{"formula": "clean W(110)", "case": "reaction [C4H12NSi]* + Hf(NMe2)4 → NMe2* + [C4H12NSi]Hf(NMe2)3* (Hf(NMe2)4 = tetrakis(dimethylamido)hafnium) at a full inhibitor layer of bis(dimethylamino)dimethylsilane (bound by SiMe2(NMe2)2 → SiC4H12N* + C2H6N*; 1.3 per nm²), 1.48 nm² of surface per supercell", "xc": "rev-vdW-DF2//r²SCAN+rVV10", "remark": "not checked against measurements; from a constrained structure, not a true saddle", "apparent activation energy relative to the separated reactants [eV]": 2.53, "surface reaction barrier starting from the adsorbed state [eV]": 3.17}
{"formula": "a-SiO₂ (4.1 OH/nm²)", "case": "reaction [C6H14Si]H* + RuO4 → [C6H14Si]ORuO2(OH)* at a full inhibitor layer of butyl(dimethylamino)dimethylsilane (bound by SiMe2(nBu)(NMe2) + H* → SiC6H15* + C2H7N; 2.1 per nm²), less one molecule per cell,, 1.45 nm² of surface per supercell", "xc": "HSE06-D3(BJ)//r²SCAN+rVV10", "remark": "not checked against measurements; one patch of a glass that a learned potential made; the slab has a lower form", "apparent activation energy relative to the separated reactants [eV]": 0.58, "surface reaction barrier starting from the adsorbed state [eV]": 1.15, "adsorbed-product state energy with respect to the isolated reactants [eV]": -1.78}
{"formula": "a-HfO₂ (6.7 OH/nm²)", "case": "reaction [C2H3O2]* + Hf(OtBu)4 → OtBu* + [C2H3O2]Hf(OtBu)3* (Hf(OtBu)4 = tetrakis(tert-butoxo)hafnium) at a full inhibitor layer of acetic acid (bound by AcOH + OH* → C2H3O2* + H2O; 6.7 per nm²), 1.19 nm² of surface per supercell", "xc": "rev-vdW-DF2//r²SCAN+rVV10", "remark": "not checked against measurements; from a constrained structure, not a true saddle; one patch of a glass that a learned potential made; other bonds change too", "apparent activation energy relative to the separated reactants [eV]": 1.16}
{"formula": "bare Ru(0001)", "case": "reaction [C4H7O]* + Ru(PhEt)(Et-chd) → [C4H7O]Ru(PhEt)* + Et-chd (Ru(PhEt)(Et-chd) = (1-ethyl-1,4-cyclohexadiene)(ethylbenzene)ruthenium) at a full inhibitor layer of butanal (bound by butanal → C4H7O* + ½ H2; 3.8 per nm²), 1.57 nm² cell", "xc": "optB88-vdW//r²SCAN+rVV10", "remark": "not checked against measurements; from a constrained structure, not a true saddle", "apparent activation energy relative to the separated reactants [eV]": 1.19, "surface reaction barrier starting from the adsorbed state [eV]": 2.27}
{"formula": "bare Mo(110)", "case": "reaction AlEt3 → AlEt2* + Et* (AlEt3 = triethylaluminium) at a full inhibitor layer of butanethiol (bound by BuSH → C4H9S* + ½ H2; 5.9 per nm²), less one molecule per cell,, 1.54 nm² cell", "xc": "optB88-vdW//r²SCAN+rVV10", "remark": "not checked against measurements; the inhibitors move aside, over an unknown barrier; the top may be a constrained point on the way into the layer", "apparent activation energy relative to the separated reactants [eV]": 3.09, "ΔE_TS, inhibited minus uninhibited surface, each at its best site [eV]": 5.15}
{"formula": "a-Al₂O₃ (7.2 OH/nm²)", "case": "reaction O-H* + AlMe3 → O-AlMe2* + CH4 (AlMe3 = trimethylaluminium) at a full inhibitor layer of bis(dimethylamino)dimethylsilane (bound by SiMe2(NMe2)2 + H* → SiC4H12N* + C2H7N; 1.8 per nm²), less one molecule per cell,, 1.11 nm² of surface per supercell", "xc": "rev-vdW-DF2//r²SCAN+rVV10", "remark": "not checked against measurements; one patch of a glass that a learned potential made; the slab has a lower form", "apparent activation energy relative to the separated reactants [eV]": -0.82, "surface reaction barrier starting from the adsorbed state [eV]": 0.75, "ΔE_TS, inhibited minus uninhibited surface, each at its best site [eV]": 0.49, "adsorbed-product state energy with respect to the isolated reactants [eV]": -2.77, "ΔE_r for non-interacting reactants going to non-interacting products [eV]": -2.53}
{"formula": "β-Si₃N₄(0001) surface with OH and NH densities of 6.0 and 6.0 nm⁻², respectively", "case": "reaction O-H* + HfCpCl3 → O-Hf(C5H5)Cl2* + HCl (HfCpCl3 = trichloro(cyclopentadienyl)hafnium), 1.50 nm² of surface per supercell", "xc": "r²SCAN+rVV10", "remark": "this method missed its lab check on barriers; the slab has a lower form", "apparent activation energy relative to the separated reactants [eV]": -0.08}
{"formula": "bare Cu(111)", "case": "reaction Zr(NMe2)4 → C8H23N4Zr* + H* (by C-H scission; Zr(NMe2)4 = tetrakis(dimethylamido)zirconium) at a full inhibitor layer of butanethiol (bound by BuSH → C4H9S* + ½ H2; 6.1 per nm²), 1.48 nm² cell", "xc": "optB88-vdW//r²SCAN+rVV10", "remark": "not checked against measurements; a surface atom is drawn up, over an unknown barrier; from a constrained structure, not a true saddle", "apparent activation energy relative to the separated reactants [eV]": 2.36, "surface reaction barrier starting from the adsorbed state [eV]": 3.04, "ΔE_TS, inhibited minus uninhibited surface, each at its best site [eV]": 3.21}